the zirconium tin selenide Zr5Sn3Se (space group P63/mcm) (after r2SCAN structural relaxation) was studied in PBEsol + Boltzmann transport with a constant mean free path (remark: the same calculation in r2SCAN missed its lab check; the mean Hall coefficient's sign depends on the scattering that is assumed; so anisotropic that a polycrystal's value can lie far from the mean), where its ordinary weak-field Hall coefficient at 295 K (negative if electron-like) (field along a) equals 1.58 ×10⁻¹⁰ m³/C, its ordinary weak-field Hall coefficient at 295 K (negative if electron-like) (field along c) equals -2.84 ×10⁻¹⁰ m³/C and its ordinary weak-field Hall coefficient at 295 K (negative if electron-like) (averaged over directions) equals 0.104 ×10⁻¹⁰ m³/C.